DFT results

Compound & Space group & System & Method & Largest spin moment on one atom [μB] \\
\hline
trigonal PdCr$_{2}$Te$_{6}$ & P-31m, #162 & - & HSE12s & 3.310 \\
KCrTeO6 & P312 & at 5 GPa & WC & 0.949 \\